Crystal	Symmetry	Case	Functional	Mean density of states in a window of roughly ±0.2 eV centred on E_F [states/eV per atom]
CNRu₂Ti₄	P3̄m1	on the lattice of Ti4Mo2CN	r2SCAN	0.569